1. CsScH2P2O8 [P21/c], +3% uniaxial strain along [100]: r2SCAN (remark: doubtful) conduction-band effective mass 5.54 m₀
2. tetragonal potassium oxide [P42/mnm]: r2SCAN conduction-band effective mass 0.42 m₀
3. trigonal CsK5Sb2 [P3m1]: PBEsol conduction-band effective mass 0.12 m₀
4. chalcopyrite cadmium tin phosphide [I-42d]: HSE06 conduction-band effective mass 0.09 m₀; vs lab value: electron mass 0.036 m_e (chalcopyrite, 300 K)